{"compound": "CaCdF4", "space_group": "I41/amd", "method": "r2SCAN+rVV10, averaged at 300 K", "direction-averaged hole mass [mₑ]": 3.63}
{"compound": "BaWN3", "space_group": "P21/c", "method": "r2SCAN, averaged at 300 K, over all directions", "direction-averaged hole mass [mₑ]": 1.33}